DFT results

| crystal | space group | case | theory | remark | result |
|---|---|---|---|---|---|
| Ag3PO4 | C2/c | (10-1) surface, ending in half a plane of Ag over O | r²SCAN | - | surface energy σ 0.50 J/m^2 |
| BaO8P2Si | C2/m | C at the O position, site 8j at 0.02 0.25 0.33 | r2SCAN with HSE06 band edges | further charges may be stable | number of unpaired electrons (q = +4) 0.00; number of unpaired electrons (q = +2) 0.00; number of unpaired electrons (q = 0) 2; number of unpaired electrons (q = -1) 1; number of unpaired electrons (q = -2) 0.00 |
| ZrP2O7 | Pnnm | O vacancy, site 8h at 0.2 0.93 0.27 | r2SCAN with HSE06 band edges | further charges may be stable; The perfect crystal gains by a distortion that a defect or a carrier set off in another calculation, so it is probably unstable at 0 K, and these numbers are for the undistorted form | number of unpaired electrons (q = +2) 0.00; number of unpaired electrons (q = +1) 1; number of unpaired electrons (q = 0) 0.00; number of unpaired electrons (q = -1) 1; number of unpaired electrons (q = -2) 0.00 |
| Al2As4Sr3 | C2/c | (110)-oriented surface, top layer Sr, then As, from the bulk band edges | r2SCAN+rVV10 | - | ionization energy 3.27 eV |